Calculated properties

Task: estimate the PBEsol result for CdZnO2 in P-4m2 (+0.75% uniaxial strain along [100]).
Answer: lowest optical-branch frequency at the BZ center (negative for an imaginary mode) 93.99 1/cm

Task: estimate the revPBE result for trigonal GaScN2 in P3m1.
Answer: cell volume per atom 13 Å³/atom

Task: estimate the LDA result for rock-salt LiH.
Answer: mean clamped-ion dielectric constant 5.007
As measured, LiH (Fm-3m) has an electronic permittivity of 3.6 (table mostly at 300 K).

Task: estimate the rev-vdW-DF2 result for hexagonal GeSb4Te7 in P-3m1.
Answer: length of lattice vector a 4.304 Å, length of lattice vector c 23.65 Å, mass density 6.359 g cm⁻³, average nearest-neighbour interatomic distance 3.033 Å, minimum first-shell distance around Sb 3.023 Å and longest Sb–neighbour distance in the first coordination sphere 3.192 Å
In the lab, it shows a = 4.21, c = 23.65 Å (hexagonal) and a density of 6.503 g/cm³ (trigonal, calculated from lattice parameters).

Q: What does PET-OMat-S (machine-learned potential) give for tetragonal Fe6PtMn in P4/mmm (remark: without LO-TO splitting)?
A: The highest-frequency Γ mode without LO–TO splitting is 292 1/cm.

Task: estimate the revPBE result for cubic PbTiO3 in Pm-3m.
Answer: reciprocal of the direction-averaged inverse hole effective mass 0.417 m_0

Q: What does PBE+D3(BJ) give for hexagonal BiTaSe4 in P-6m2 (+0.75% equibiaxial strain in (0001))?
A: The strain perpendicular to the (0001) plane is -0.548 %.

Q: What does PBE give for cubic AgCu2Sn in Fm-3m (under biaxial strain of +4.5% in the (111) plane, other dimensions fixed)?
A: The density of states within about 0.2 eV of the Fermi energy is 0.251 states/eV per atom, the avg. Fermi velocity v_F is 10.45 10⁵ m/s, the total energy per atom referenced to zero strain is 38.24 meV per atom and the average in-plane stress (σ_xx + σ_yy)/2 (tensile > 0) is 7.499 GPa.

Task: estimate the PBE+D3 result for NaInCu2O4 in Amm2.
Answer: density of states within about 0.2 eV of the Fermi energy 0.232 states/eV per atom

Q: What does PBEsol give for cubic BaSrZr2O6 in Fm-3m (under an applied pressure of 4 GPa) (remark: doubtful)?
A: The reciprocal of the direction-averaged inverse hole effective mass is 1.202 m_0.

Q: What does SevenNet-0+D3(BJ) (machine-learned potential) give for KNa4AuSb2 in R-3m?
A: The bulk modulus B is 23 GPa.

Q: What does SevenNet-l3i5 (machine-learned potential) give for orthorhombic BaMgHfTiO6 in Pmmm (remark: without LO-TO splitting)?
A: The highest-frequency Γ mode without LO–TO splitting is 796 1/cm.

Q: What does SevenNet-0 (machine-learned potential) give for MgCu2S2Se in P3m1?
A: The bulk modulus B is 63 GPa.

Task: estimate the EAM (force field) result for monoclinic PdPtNi2 in P2/m.
Answer: bulk modulus B 197 GPa

Task: estimate the PBEsol result for wurtzite ZnO in P63mc.
Answer: single-crystal elastic constant C33 217.3 GPa, single-crystal elastic constant C44 35.25 GPa, Poisson's ratio ν_H in the Hill approximation 0.377, polycrystalline P-wave velocity 5.896 km s⁻¹, polycrystalline transverse sound velocity 2.620 km s⁻¹ and Debye temperature from elastic constants 386.7 K
Experimentally, ZnO (P63mc) has a C33 of 211 GPa, a C44 of 44 GPa (wurtzite, 298 K), a Poisson's ratio of 0.351 (ceramic, 298 K, 0.5% porosity), a longitudinal speed of sound of 6.4 km/s (zincite), a transverse speed of sound of 2945 m/s, or 2.945 km/s (single crystal, thickness shear mode) and a Debye temperature of 415 K.

Q: What does PBE give for tetragonal Ba2RuSnO6 in P4/mmm (remark: doubtful)?
A: The enthalpy of formation is -1.9 eV atom⁻¹.

Q: What does PBE give for LiMgAlF6 in P312?
A: The enthalpy of formation is -3.4 eV atom⁻¹.

Task: estimate the PET-OMAD-S (machine-learned potential) result for monoclinic GaB5N4P2 in Cm (remark: doubtful: it includes the strain energy of another functional's geometry).
Answer: enthalpy of formation -0.3 eV atom⁻¹

Q: What does MACE-MPA-0 (machine-learned potential) give for CsCl-type SiCo in Pm-3m?
A: The cell volume per atom is 10 Å³/atom.

Task: estimate the PBE result for orthorhombic TiV3O8 in Cmmm.
Answer: net spin moment 0.2 Bohr magnetons per atom

Q: What does MACE-MPA-0 (machine-learned potential) give for MgCdSc4O8 in F-43m (remark: without LO-TO splitting)?
A: The highest-frequency Γ mode without LO–TO splitting is 606 1/cm.

Q: What does PBEsol give for Ta2Nb5C7 in C2/m (C2/m order with 33% unlike pairs)?
A: The density of states within about 0.4 eV of the Fermi energy is 0.348 states/eV per atom.

Q: What does GFN1-xTB (tight binding) give for Ge5Si6C5 in Cm (at 8 GPa)?
A: The density of states within about 0.4 eV of the Fermi energy is 0.120 states/eV per atom.

Q: What does LDA give for orthorhombic NbTi3Si2Ge2 in Pmmm (uniaxial [001] strain of -1.5%)?
A: The density of states within about 0.2 eV of the Fermi energy is 0.591 states/eV per atom, the total energy per atom referenced to zero strain is 1.416 meV per atom and the uniaxial stress (+ tensile, − compressive) is -2.093 GPa.